1. RbIO3 [Pmn2_1, #31], on the lattice of CsIO3: HSE06 (remark: without LO-TO splitting) highest optical phonon frequency at Γ 829 1/cm
2. chalcopyrite GaP0.5As0.5 [I-42d, #122]: PET-OMat-S+D3(BJ) (machine-learned potential) E_form -0.34 eV/atom